Calculated properties

r2SCAN+rVV10 gives the initially bare GaN(10-10) surface at HBr coverage of 2.0 nm⁻² (cell area 0.99 nm²) (remark: from a provisional projection) a bond-averaged Br-Ga ICOHP for added Br atoms with Ga coordination number 1 of -6.34 eV and a mean ICOBI per Br–Ga bond, added Br with 1 Ga neighbors of 0.88.